Calculated properties

The (11-20) facet of corundum-type vanadium sesquioxide (7.2 Å thick) was studied in r2SCAN meta-GGA (remark: doubtful), where its average nearest-neighbor distance ⟨dNN⟩ equals 1.908 Å, its vertical distance between the film's topmost and bottommost nuclei equals 6.600 Å and its shortest interatomic distance equals 1.804 Å.
Within r2SCAN+D3(BJ), an ultrathin sheet of Nb2Mo3Se10 (Cm, no. 8) (2 layers thick) is found to have an average nearest-neighbor distance ⟨dNN⟩ of 2.543 Å, a thickness between the outermost atoms of 9.805 Å and a mean interlayer distance of 6.405 Å.
Within r2SCAN meta-GGA, the (100) surface of Hf2CuGa2 (P4/mbm) (6.3 Å film) is found to have an average nearest-neighbor distance ⟨dNN⟩ of 2.579 Å, a vertical distance between the film's topmost and bottommost nuclei of 5.300 Å and a shortest interatomic distance of 2.429 Å.
The (11-20) facet of TaNiGa (P-6m2, no. 187) (6.2 Å thick) was studied in r2SCAN meta-GGA, where its average nearest-neighbor distance ⟨dNN⟩ equals 2.479 Å, its vertical distance between the film's topmost and bottommost nuclei equals 4.571 Å and its shortest interatomic distance equals 2.313 Å.
A (010) thin film of Ca6Pd5Ag (parent-cubic {110} orientation, thickness of about 15 Å, with replacement of the outermost calcium by lanthanum) was studied in GGA-PBEsol, where its average nearest-neighbor distance ⟨dNN⟩ equals 2.946 Å, its thickness between the outermost atoms equals 12.90 Å and its distance from a substituted site to the nearest host atom in the film equals 2.890 Å.
A (110) film of Mg2Cr2O7 (about 15 Å thick (on the ordered crystal's own axes), with Se for the outermost O) was studied in GGA-PBEsol, where its average nearest-neighbor distance ⟨dNN⟩ equals 1.863 Å, its thickness between the outermost atoms equals 15.18 Å and its distance from a substituted site to the nearest host atom in the film equals 2.484 Å.
Within r2SCAN meta-GGA, the (10-10) facet of YScN2 (R-3m, no. 166) (4.8 Å thick) is found to have an average nearest-neighbor distance ⟨dNN⟩ of 2.076 Å, a vertical distance between the film's topmost and bottommost nuclei of 4.050 Å and a shortest interatomic distance of 2.000 Å.
The (101) facet of Sc5Zn4Al (P4/mmm, no. 123) (13.0 Å thick) was studied in r2SCAN meta-GGA, where its average nearest-neighbor distance ⟨dNN⟩ equals 2.836 Å, its vertical distance between the film's topmost and bottommost nuclei equals 12.26 Å and its shortest interatomic distance equals 2.756 Å.